band alignment (HSE06, as a correction to r²SCAN+rVV10) gives a (010)-oriented surface of AsP3S6 (space group P-1) (against: water) a HER driving force of conduction-band electrons at pH 7 from HSE06 of 0.52 eV, an E(O₂/H₂O) − E_V (HSE06, pH 7) of 1.18 eV and a HSE06 limiting driving force for water splitting at pH 7 on the most stable surface of 0.52 eV.
band alignment (HSE06, as a correction to r²SCAN+rVV10) predicts that a (110)-oriented surface of lithium indium telluride (LiInTe2) (space group I-42d) (atoms: as cut, against: water) has a HER driving force of conduction-band electrons at pH 7 from HSE06 of 1.08 eV, an E(O₂/H₂O) − E_V (HSE06, pH 7) of 0.16 eV and a HSE06 minimum band-edge margin for overall water splitting at neutral pH of 0.16 eV.
band alignment (HSE06, as a correction to r²SCAN+rVV10) gives the (11-26) surface of paraelectric LiNbO3 (space group R-3c) (remark: a learned potential puts a cut that couldn't be used 0.10 J/m² lower; the crystal distorts in a learned potential) a HER driving force of conduction-band electrons at pH 7 from HSE06 of -0.20 eV, an E(O₂/H₂O) − E_V (HSE06, pH 7) of 2.94 eV and a HSE06 limiting driving force for water splitting at pH 7 on the most stable surface of -0.20 eV.
band alignment (HSE06, as a correction to r²SCAN) predicts that a (100)-oriented surface of olivine-type Mg2GeS4 (against: water) has a HER driving force of conduction-band electrons at pH 7 from HSE06 of -0.10 eV, an E(O₂/H₂O) − E_V (HSE06, pH 7) of 2.37 eV and a HSE06 minimum band-edge margin for overall water splitting at neutral pH of -0.10 eV.
band alignment (HSE06, as a correction to r²SCAN+rVV10) predicts that a (101)-oriented surface of BaSrZnTeO6 (space group P4/nmm) (remark: about 1.6 eV less on a face of like energy) has a HER driving force of conduction-band electrons at pH 7 from HSE06 of 1.10 eV.
band alignment (HSE06, as a correction to r²SCAN+rVV10) gives the (110) surface of BaCdSiSe4 (space group Ama2) (against: water) a HER driving force of conduction-band electrons at pH 7 from HSE06 of 0.85 eV, an E(O₂/H₂O) − E_V (HSE06, pH 7) of 0.98 eV and a HSE06 limiting driving force for water splitting at pH 7 on the most stable surface of 0.85 eV.
band alignment (HSE06, as a correction to r²SCAN+rVV10) gives the (010) surface of GeSi17C18 (space group Pm) (against: water) a HER driving force of conduction-band electrons at pH 7 from HSE06 of 0.81 eV, an E(O₂/H₂O) − E_V (HSE06, pH 7) of 0.99 eV and a HSE06 limiting driving force for water splitting at pH 7 on the most stable surface of 0.81 eV.
band alignment (HSE06, as a correction to r²SCAN+rVV10) predicts that a (001)-oriented surface of WBS4 (space group P1) has a HER driving force of conduction-band electrons at pH 7 from HSE06 of 0.60 eV, an E(O₂/H₂O) − E_V (HSE06, pH 7) of 0.67 eV and a HSE06 limiting driving force for water splitting at pH 7 on the most stable surface of 0.60 eV.